First-principles data

IrO4Ru (Cmmm, orthorhombic) was studied in DFT-r2SCAN, where its enthalpy of formation equals -1.08 eV atom⁻¹.

Within r2SCAN+U, Mn5O13Sr5 (P4/m, tetragonal) is found to have an enthalpy of formation of -2.59 eV atom⁻¹.